Calculated properties

Q: What does r2SCAN ΔSCF on r2SCAN+rVV10 geometries give for a Cl atom (in Cl2Nb; bonded to Nb; one of 2 alike) of reacted NbCl5 (split into Cl2Nb (on Si) and 3 × Cl (on Si)) on bare Si(100), with buckled dimers (p(2×2)) (coverage 0.85 per nm²) (remark: not checked against measurements; other products may be lower)?
A: The initial-state Cl 2p3/2 core-level shift vs. Cl bonded to Nb in gas-phase NbCl$_5$, averaged over 5 such atoms is -0.12 eV.